Calculated properties

Si(110), with one H on each top Si atom, then modified (added HCl: 0.8 per nm²), recoil ejection of Cl from the surface, kick along the outward normal to the Cl atom, which has 1 Cl-Si bond to the surface and lies 0.85 Å below the highest atom, 1.25 nm² cell at 0 K, one trajectory after a recoil of 5.128 eV by r2SCAN molecular dynamics -> restoring force F acting on the recoiling Cl atom at 10.04 fs 2.27 eV/Å, restoring force F acting on the recoiling Cl atom at 21.86 fs 2.17 eV/Å, restoring force F acting on the recoiling Cl atom at 35.03 fs 1.80 eV/Å, restoring force F acting on the recoiling Cl atom at 50.43 fs 1.42 eV/Å, restoring force F acting on the recoiling Cl atom at 72.43 fs 0.69 eV/Å, restoring force F acting on the recoiling Cl atom at 96.63 fs 0.31 eV/Å